| Formula | Case | Theory | Remark | Result |
|---|---|---|---|---|
| amorphous Ga-Zn oxide (Ga:Zn = 1:5) | Zn atom (bonded to 4 O; 2.80 Å from the defect) at an O vacancy (charge +2; the missing O was bonded to 1 Ga and 3 Zn; nearest metals Zn at 2.2 Å, Zn at 2.4 Å, Zn at 2.8 Å, Ga at 2.9 Å and Ga at 3.1 Å) | DFT-r2SCAN | such values missed their lab check; a learned potential made the glass; includes a lasting rearrangement of the glass | ⁶⁷Zn C_Q 12.7 MHz; electric field gradient asymmetry parameter 0.47 |
| amorphous In-Ga-Zn-O (In:Ga:Zn = 5:1:6) | Zn atom (bonded to 5 O; 3.38 Å from the defect) at interstitial H (charge -1; as a hydroxyl; nearest metals Zn at 2.4 Å, In at 2.4 Å, Zn at 2.4 Å, In at 2.5 Å and Zn at 2.9 Å) | LAK on r2SCAN geometries | such values missed their lab check; a learned potential made the glass; the structure isn't a minimum in HSE06; it may ionize in a larger cell; metals trap two of the electrons, and in HSE06 such forms are almost never as stable as charge +1; the sign means little, as η is near 1 | ⁶⁷Zn C_Q -23.8 MHz |
| a-InGaZnO4 obtained at a quenching rate of 270 K ps⁻¹ | Zn atom (bonded to 4 O; 3.59 Å from the defect) at an O vacancy (charge +2; the missing O was bonded to 1 In, 1 Ga and 1 Zn; nearest metals Zn at 1.9 Å, In at 2.2 Å, Zn at 2.5 Å, Ga at 3.1 Å and Zn at 3.4 Å) | HSE06 on r2SCAN geometries | such values missed their lab check; a learned potential made the glass; includes a lasting rearrangement of the glass | ⁶⁷Zn C_Q -21.2 MHz |
| amorphous In-Zn oxide (In:Zn = 1:3) | Zn atom (neighbours O at 1.96, 1.99 and 2.04 Å; H at 1.67 Å; nearest metal Zn at 2.83 Å; 1.67 Å from the defect) at an O vacancy holding two H (charge 0; as two H on metals; the missing O was bonded to 4 Zn; nearest metals Zn at 1.7 Å, Zn at 2.0 Å, Zn at 2.5 Å, Zn at 3.1 Å and Zn at 3.4 Å) | LAK on r2SCAN geometries | such values missed their lab check; a learned potential made the glass; includes a lasting rearrangement of the glass | ⁶⁷Zn C_Q -8.4 MHz; electric field gradient asymmetry parameter 0.60 |
| amorphous gallium-zinc oxide (1:2 Ga:Zn) | Zn atom (bonded to 4 O; 2.37 Å from the defect) at interstitial H (charge +1; as a hydroxyl; nearest metals Zn at 2.4 Å, Ga at 2.4 Å, Zn at 2.5 Å, Zn at 2.7 Å and Ga at 2.9 Å) | DFT-r2SCAN | such values missed their lab check; a learned potential made the glass | ⁶⁷Zn C_Q 6.7 MHz; electric field gradient asymmetry parameter 0.72 |
| amorphous In-Ga-Zn-O (In:Ga:Zn = 1:3:6) | Zn atom (bonded to 4 O; 2.21 Å from the defect) at an O vacancy (charge +2; the missing O was bonded to 1 In, 1 Ga and 2 Zn; nearest metals Ga at 2.2 Å, Zn at 2.2 Å, Zn at 2.3 Å, In at 2.5 Å and Zn at 2.9 Å) | LAK on r2SCAN geometries | such values missed their lab check; a learned potential made the glass | ⁶⁷Zn C_Q 23.9 MHz |
| amorphous In-Ga-Zn oxide (In:Ga:Zn = 1:1:4) | Zn atom (bonded to 4 O; 3.93 Å from the defect) at interstitial H (charge +1; as a hydroxyl; nearest metals Zn at 2.3 Å, Ga at 2.6 Å, Ga at 2.7 Å, In at 2.9 Å and Zn at 2.9 Å) | HSE06 on r2SCAN geometries | such values missed their lab check; a learned potential made the glass | ⁶⁷Zn C_Q 20.5 MHz |
| amorphous In-Zn oxide (In:Zn = 1:5) | Zn atom (bonded to 4 O; 3.62 Å from the defect) at an O vacancy (charge +2; the missing O was bonded to 4 Zn; nearest metals Zn at 1.7 Å, Zn at 2.4 Å, Zn at 2.7 Å, Zn at 2.9 Å and In at 3.1 Å) | DFT-r2SCAN | such values missed their lab check; a learned potential made the glass; includes a lasting rearrangement of the glass | ⁶⁷Zn C_Q 22.7 MHz; electric field gradient asymmetry parameter 0.45 |
| amorphous In-Ga-Zn-O (In:Ga:Zn = 2:3:1) | Zn atom (bonded to 4 O; 2.91 Å from the defect) at an O vacancy holding one H (charge -1; as H on metal; the missing O was bonded to 2 In and 1 Ga; nearest metals In at 1.6 Å, Ga at 2.4 Å, In at 2.4 Å, Ga at 2.8 Å and Zn at 3.1 Å) | HSE06 on r2SCAN geometries | such values missed their lab check; a learned potential made the glass; metals trap two of the electrons, and in HSE06 such forms are almost never as stable as charge +1 | ⁶⁷Zn C_Q 11.5 MHz |
| amorphous indium-zinc oxide (1:2 In:Zn) | Zn atom (bonded to 4 O at 1.91 to 2.00 Å), defect-free, melt-quenched sample 3 | r2SCAN with semicore states | such values missed their lab check; a learned potential made the glass | ⁶⁷Zn C_Q -18.6 MHz |
| amorphous Ga-Zn oxide (Ga:Zn = 5:1) | Zn atom (bonded to 4 O at 1.88 to 2.19 Å), defect-free, quenched sample 8 | LAK on r2SCAN geometries | such values missed their lab check; a learned potential made the glass | ⁶⁷Zn C_Q 32.4 MHz |
| amorphous indium-zinc oxide (1:1 In:Zn) | Zn atom (bonded to 4 O; 3.39 Å from the defect) at an O vacancy (charge 0; the missing O was bonded to 1 In and 2 Zn; nearest metals Zn at 1.7 Å, In at 1.8 Å, Zn at 2.3 Å, Zn at 3.4 Å and Zn at 3.5 Å) | DFT-r2SCAN | such values missed their lab check; a learned potential made the glass; the structure isn't a minimum in HSE06 | ⁶⁷Zn C_Q -29.1 MHz; electric field gradient asymmetry parameter 0.35 |